formula  space group  method  optical reflectivity R at 450 nm [%]  optical reflectivity R at 550 nm [%]  optical reflectivity R at 633 nm [%]  optical reflectivity R at 650 nm [%]
HfCu2Au  Pmmn  DFT-r2SCAN  48  50  51  52
Ca6PtZn5  Cmmm  DFT-r2SCAN  45  42  65  69